Simulation summary

Pd2Ge3 (P63/mmc); r²SCAN; mean atomic volume: 18 Å³ per atom
La$_{4}$Fe$_{4}$AlGa (C2, No. 5); HSEsol; average DOS within approximately ±0.2 eV of the Fermi level: 0.454 states/eV per atom; spin polarization near E$_{F}$: -23.30 %; largest single-site spin moment (m$_{max}$): 3.038 Bohr magnetons
MgBi2O6 (P-421m); GGA-PBEsol; elastic stiffness c44: 46.70 GPa; ν$_{H}$: 0.315
CdOsF$_{6}$ (R$\bar{3}$, No. 148); SevenNet-0 (machine-learned potential) (remark: without LO-TO splitting); top zone-centre optical mode: 556 cm^-1
SrMg$_{2}$Pt$_{4}$Si$_{4}$ (I$\bar{4}$2m, No. 121), at a pressure of 5 GPa; PET-OMat-S (machine-learned potential); mean atomic volume: 18 Å³ per atom
MgPtGa (I4mm, No. 107); revTPSS; reflectance R at λ = 589 nm: 51.40 %; index of refraction n for 589 nm light: 3.447; optical extinction coefficient at a wavelength of 589 nm: 2.931; index of refraction n for 193 nm light: 1.402; optical extinction coefficient at a wavelength of 193 nm: 2.178
Ni$_{2}$InCuSn$_{4}$ (P$\bar{3}$m1, No. 164); GGA-PBEsol; elastic stiffness c33: 157.3 GPa; elastic stiffness c44: 46.09 GPa; ν$_{H}$: 0.304; longitudinal wave speed c$_{L}$ in a polycrystal: 4.164 km s⁻¹; transverse elastic wave velocity in the polycrystal: 2.211 km s⁻¹; Debye characteristic temperature from elastic data: 273.7 K
NbWMn2 (Fm-3m, #225); HSE; average DOS within approximately ±0.4 eV of the Fermi level: 0.416 states/eV per atom
C12H8AgN5Se3 (C2); r2SCAN+D3(BJ); mean atomic volume: 13 Å³ per atom
HfTi$_{2}$Cu$_{4}$Si$_{4}$ (Imm2, No. 44), -1% isotropic strain within the (010) plane; CHGNet 0.3.0 (machine-learned potential); mean atomic volume: 14 Å³ per atom
magnesium sesquicarbide (Pnnm, No. 58), at a pressure of 3 GPa; r2SCAN+rVV10; mean atomic volume: 12 Å³ per atom
zinc indium selenide (P$\bar{4}$2m, No. 111); DFT-LDA (remark: without LO-TO splitting); top zone-centre optical mode: 226 cm^-1
D019 WCo3 (P63/mmc); DFT-LDA (remark: doubtful: the smearing may have much effect on the result); magnetic moment: 0.0 μB per atom
C$_{4}$H$_{10}$Cl$_{2}$N$_{6}$O$_{4}$Zn (P2$_{1}$/c, No. 14); r²SCAN; distance from hydrogen to the closest atom in its first coordination shell: 1.012 Å; maximum distance from H to its first-shell neighbors: 1.023 Å
Nb$_{6}$MoPd (Cmmm, No. 65), at a pressure of 12 GPa; r²SCAN; mean atomic volume: 16 Å³ per atom
TiSnSe$_{2}$Te$_{2}$ (P2/m, No. 10); r2SCAN+D3(BJ); compression modulus: 31 GPa